Simulation summary

Calculations on tantalum trichloride in C2/m with LAK yield a spin moment at the Ta site of 0.35 μ_B.